* Al2MgO4 in No. 74: AM05 theoretical electronic band gap 4.81 eV